DFT results

the Sc₅CoAg₄(110) surface (space group P4/mmm) (9.2 Å film) was studied in MACE-MPA-0 (machine-learned potential), where its surface energy equals 1.1 J/m2.

the UBi₂O₆(112̄0) surface (space group P3̄m1) (7.7 Å film) was studied in MACE-MPA-0 (machine-learned potential), where its surface energy equals 0.5 J/m2.

the LaRhGa(101̄0) surface (space group P6̄2m) (6.1 Å film) was studied in DFT-r2SCAN, where its surface energy equals 1.1 J/m2.

Within PET-OMAD-S (machine-learned potential), the AgCuIn₂Se₄(100) surface (space group I4̄2m) (5.9 Å film) is found to have a surface energy of 0.7 J/m2.

Within PET-OMat-S (machine-learned potential), the BeZnS₂(010) surface (space group Cm) (3.6 Å film) is found to have a surface energy of 0.3 J/m2.

Within AM05, the MgHg₄Se₅(100) surface (space group I4̄m2) (8.7 Å film) (remark: doubtful: it includes the strain energy of another functional's geometry) is found to have a surface energy of 0.3 J/m2.

The (010) surface of Au4GeBi2 (space group P21/m) (9.2 Å film) was studied in DFT-r2SCAN (remark: doubtful: it includes the strain energy of another functional's geometry), where its surface energy equals 0.6 J/m2.

the SrMnNiGe₂(100) surface (space group I4̄m2) (8.3 Å film) was studied in DFT-r2SCAN, where its surface energy equals 1.2 J/m2.

Within EAM (force field), the CoNiCu₂(112̄0) surface (space group P3m1) (7.4 Å film) is found to have a surface energy of 1.9 J/m2.

the MnFe₈(110) surface (space group I4/mmm) (11.8 Å film) was studied in SOGGA (remark: doubtful: it includes the strain energy of another functional's geometry), where its surface energy equals 3.1 J/m2.

Within DFT-r2SCAN, the Mn₃Al₂B₂(100) surface (space group Cmmm) (5.7 Å film) is found to have a surface energy of 2.3 J/m2.

Within EAM (force field), the Fe₂Co₂Al(0001) surface (space group R3̄m) (4.1 Å film) is found to have a surface energy of 2.2 J/m2.